According to r²SCAN, AlB4N5 [No. 160] has a cell length a of 2.672 Å, a c lattice constant of 32.86 Å, a crystallographic density D_x of 3.440 g/cm^3 and an average distance from each atom to its closest neighbor of 1.569 Å. In the lab, CdSe (P63mc) shows a bulk modulus of 53 GPa. According to PET-OMAD-S (machine-learned potential), CdSe [P63/mmc] has a bulk modulus B_0 of 69 GPa. At the MACE-MPA-0+D3(BJ) (machine-learned potential) level, YSc2Al2N5 [No. 160] (remark: without LO-TO splitting) shows a highest-frequency Γ mode without LO–TO splitting of 709 1/cm. In the lab, PdS (B34, P42/m) shows a density of 6.6 g/cm³. According to PBE, PdS [No. 186] has a crystallographic density D_x of 5.883 g/cm^3, an average distance from each atom to its closest neighbor of 2.347 Å, a cell length a of 3.622 Å, a c lattice constant of 6.881 Å and a d_min(Pd–any atom) of 2.347 Å. According to PET-MAD-S 1.6+D3(BJ) (machine-learned potential), ordered AlP0.75Sb0.25 [No. 160] has a cell volume per atom of 22.2 Å3/atom. According to LDA, RuNiAl2 [No. 123] ([001] axis strained uniaxially by +1.2%) has a calculated bandgap of 0.00 eV. According to PBE, ScYAl2O6 [No. 146] (remark: doubtful: it includes the strain energy of another functional's geometry) has a heat of formation of -3.21 eV atom⁻¹. According to optB88-vdW, Hf2CSi [No. 59] (under 6 GPa pressure) has an average DOS within approximately ±0.2 eV of the Fermi level of 0.220 states/eV per atom. At the LDA level, VMn2Al [No. 131] (remark: doubtful: it includes the strain energy of another functional's geometry) shows a total-energy difference E − E(ordered Fm-3m) of 35.88 meV per atom. At the PET-MAD-S 1.6 (machine-learned potential) level, CuPt-ordered In0.5Al0.5P [No. 160] shows a cell volume per atom of 23.0 Å3/atom. In the lab, unstrained BeS (F-43m) shows a band gap of 5.5 eV. At the HSE06@PBE level, zinc-blende BeS [No. 216] ([001] axis strained uniaxially by -0.75%) shows a calculated bandgap of 4.01 eV. According to PBE, La2Y2Si3 [No. 187] (under 3 GPa pressure) has an average DOS within approximately ±0.2 eV of the Fermi level of 0.980 states/eV per atom.